When CH₃CH₂O on Ru(0001) with preadsorbed ethylbenzene (1.3 molecules/nm²) (1.59 nm² cell, PhEt: ethylbenzene) is calculated with rev-vdW-DF2 (remark: this method missed its lab check on clean surfaces), the formation energy taking CH₄(g), H₂O(g) and H₂(g) as reference states is 0.88 eV. We ran DFT-r2SCAN on V_O near the Si₄O₅N₂/Si(001) interface (0.4 Å into the amorphous Si4O5N2 from interface 2, at a site bonded to 2 Si, Fermi level at the VBM of Si, against O2 molecules) (remark: one site in one model; not checked against measurements) and found that its formation energy (q = 0) is 5.02 eV. When CHCHCO(ads) on Co(0001) is calculated with rev-vdW-DF2 (remark: this method missed its lab check), the formation energy taking CH₄(g), H₂O(g) and H₂(g) as reference states is 3.52 eV. We ran rev-vdW-DF2 on CH₂NH₂ adsorbed on the Si-terminated HfSi(210) surface (b < c < a) (remark: this method missed its lab check) and found that its formation energy taking CH₄(g), NH₃(g) and H₂(g) as reference states is 0.49 eV. When fluorine incorporated in place of oxygen in an amorphous oxide of In, Ga and Zn in the atomic ratio 3:1:2 (mean over sites, Fermi level at the conduction band minimum, against ½F2 and ½O2) is calculated with HSE06 (relaxed in HSE06) (remark: a learned potential made the glass; not checked against measurements; some sites trap no further electrons; some of its traps are shallow in r2SCAN, and may ionise in a larger cell), the defect formation energy, q = -1 is 0.60 eV. We ran DD-PBE0 on an interstitial N₂ molecule in 1:1:4 amorphous In-Ga-Zn oxide (ratio In:Ga:Zn) (at a site beside a void where it rests at charge 0 as an N2 molecule, with N bonded to no metal, and N bonded to no metal, Fermi level at the conduction band minimum, against N2 gas) (remark: a learned potential made the glass; not checked against measurements; without dispersion; one site in one model) and found that its defect formation energy, q = 0 is 0.65 eV. When Al(CH₃)₃Cl(ads) on Mo(110) is calculated with optB88-vdW//rev-vdW-DF2 (remark: the same calculation in rev-vdW-DF2 missed its lab check; a pose with a barely broken bond is lower; some starts fell apart, so it may be short-lived), the formation energy relative to Al(s), CH₄(g), HCl(g) and H₂(g) is -1.08 eV. We ran DFT-r2SCAN on the N-for-O substitution in amorphous Ga-Zn oxide with 1 Ga to every 5 Zn (at an O site originally bonded to Ga at 1.80 Å, Ga at 1.82 Å, Zn at 1.96 Å, Fermi level at the conduction band minimum, against ½N2 and ½O2) (remark: a learned potential made the glass; not checked against measurements, and a related check on crystals missed; a single hole may be bound too weakly; one site in one model) and found that its defect formation energy, q = 0 is 4.49 eV. When Ti(CH₃C(CH₂)CH₃)F₃/Al₃Ti(110) (Al-terminated) is calculated with optB88-vdW//rev-vdW-DF2 (remark: the same calculation in rev-vdW-DF2 missed its lab check), the formation energy relative to Ti(s), CH₄(g), HF(g) and H₂(g) is -3.76 eV. We ran DD-PBE0 on F on O's site in amorphous In-Ga-Zn oxide (In:Ga:Zn = 5:1:3) (at an O site originally bonded to Zn at 1.91 Å, Zn at 1.98 Å, In at 2.16 Å, In at 2.23 Å, Fermi level at the conduction band minimum, against ½F2 and ½O2) (remark: a learned potential made the glass; not checked against measurements; one site in one model) and found that its defect formation energy, q = +1 is -0.32 eV and its defect formation energy, q = -1 is 2.24 eV. We ran RPBE//rev-vdW-DF2 on SiBrI₂ on Si-terminated C54-TiSi₂(111) (remark: the same calculation in rev-vdW-DF2 missed its lab check) and found that its formation energy w.r.t. HBr(g) + SiH₄(g) + HI(g) + H₂(g) is -2.10 eV. We ran RPBE//rev-vdW-DF2 on Hf(HN(CH3)2)(NH2)Cp adsorbed on Hf/N-terminated HfN(100) (remark: the same calculation in rev-vdW-DF2 missed its lab check; the program warned about an electronic state) and found that its formation energy relative to Hf(s), CH₄(g), NH₃(g) and H₂(g) is 7.43 eV. We ran rev-vdW-DF2 on IrCl on Si-precovered Ir(111) (16.5 Si/nm²) (1.03 nm² cell) (remark: this method missed its lab check on clean surfaces; the surface itself rearranges; the layer rearranges into a lower form than its reference; an adsorbed state may be short-lived; the layer is metastable) and found that its formation energy (reference species: Ir(s), HCl(g), H₂(g)) is -1.72 eV and its adsorption energy difference from the bare surface (positive if weaker) is -1.74 eV. We ran HISS on self-trapped holes (a peroxide at charge +2) in amorphous Ga-Zn oxide (Ga:Zn = 1:2) (on atoms within a few Å of an O site at the top of the valence band, originally bonded to Zn at 1.86 Å, Zn at 1.87 Å, Zn at 1.87 Å, Fermi level at the conduction band minimum, against the perfect film) (remark: a learned potential made the glass; not checked against measurements, and a related check on crystals missed; one site in one model) and found that its defect formation energy, q = +2 is 5.71 eV. When RhCp adsorbed on Rh(111) is calculated with r2SCAN+rVV10//rev-vdW-DF2 (remark: the same calculation in rev-vdW-DF2 missed its lab check; the slab's lower magnetic state isn't used), the formation energy (reference species: Rh(s), CH₄(g), H₂(g)) is 5.62 eV. When the Cl_O defect in amorphous Ga₂O₃ (at an O site originally bonded to Ga at 1.81 Å, Ga at 1.87 Å, Ga at 1.92 Å, Fermi level at the conduction band minimum, against ½Cl2 and ½O2) is calculated with HISS (remark: a learned potential made the glass; not checked against measurements; one site in one model), the defect formation energy, q = +1 is 5.36 eV and the defect formation energy, q = -1 is 4.60 eV. When BC adsorbed on Al/Co-terminated CoAl(110) is calculated with RPBE//rev-vdW-DF2 (remark: the same calculation in rev-vdW-DF2 missed its lab check), the formation energy taking BH₃(g), CH₄(g) and H₂(g) as reference states is 1.79 eV. We ran DD-PBE0 on fluorine incorporated in place of oxygen in an amorphous oxide of In, Ga and Zn in the atomic ratio 1:3:6 (at an O site originally bonded to Ga at 1.87 Å, Zn at 1.97 Å, Zn at 2.05 Å, Zn at 2.05 Å, Fermi level at the conduction band minimum, against ½F2 and ½O2) (remark: a learned potential made the glass; not checked against measurements; one site in one model; the ion has left its site, so it's more like an interstitial near a neutral vacancy; includes a lasting rearrangement of the glass) and found that its defect formation energy, q = -1 is 0.38 eV. When V_N near the SiO₂/Si₃N₄ interface (6.2 Å into the amorphous Si3N4 from interface 2, at a site bonded to 3 Si, Fermi level at the VBM of amorphous Si3N4, against N2 molecules) is calculated with DFT-HSE06 (remark: one site in one model; a nearby site is lower; a lower state of another sort isn't counted; not checked against measurements), the formation energy (q = +1) is 2.20 eV. When interstitial O in amorphous In2O3 (at a site where it rests at charge 0 as a peroxide ion, with O bonded to In at 2.15 Å, In at 2.40 Å, and O bonded to In at 2.20 Å, In at 2.23 Å, In at 2.26 Å, Fermi level at the conduction band minimum, against ½O2) is calculated with DFT-HSE06 (remark: a learned potential made the glass; not checked against measurements, and a related check on crystals missed; a single hole may be bound too weakly; one site in one model), the defect formation energy, q = -1 is 1.12 eV. We ran rev-vdW-DF2 on CH₃CH₂CH₂ on the Al-terminated (001) surface of θ-phase CuAl₂ (remark: this method missed its lab check) and found that its formation energy with CH₄(g) and H₂(g) as reference states is 1.43 eV. We ran RPBE//rev-vdW-DF2 on CH₃C(CH)(CH₃)NH₂(ads) on Ni(111) (remark: the same calculation in rev-vdW-DF2 missed its lab check) and found that its formation energy taking CH₄(g), NH₃(g) and H₂(g) as reference states is 4.32 eV. When CCHCHCHCHC adsorbed on the Si-terminated TiSi(210) surface (b < c < a) is calculated with r2SCAN+rVV10//rev-vdW-DF2 (remark: the same calculation in rev-vdW-DF2 missed its lab check), the formation energy with CH₄(g) and H₂(g) as reference states is 7.58 eV. When an interstitial N₂ molecule in 1:2:1 amorphous In-Ga-Zn oxide (ratio In:Ga:Zn) (at a site beside a void where it rests at charge 0 as an N2 molecule, with N bonded to no metal, and N bonded to no metal, Fermi level at the conduction band minimum, against N2 gas) is calculated with DFT-r2SCAN (remark: a learned potential made the glass; not checked against measurements; without dispersion; one site in one model), the defect formation energy, q = 0 is 0.52 eV.